P substituting for S in ErCuS2 in Pnma (4c site at fractional coordinates (0.46, 0.25, 0.74), growth optimized for forming this defect) was studied in r2SCAN with HSE06 band edges, where its formation energy with Fermi level at valence band top (charge -1) equals 2.33 eV.
A Mg vacancy in Mg2CdS3 in Fdd2 (at (0, 0, 0) on Wyckoff site 8a, growth optimized to form this defect) was studied in r2SCAN with HSE06 band edges (remark: further charges may be stable), where its formation energy with Fermi level in mid gap equals 2.20 eV.